DFT results

Within r2SCAN, rhenium tetrafluoride [Cmce] is found to have a magnetization M of 0.00 μB per atom.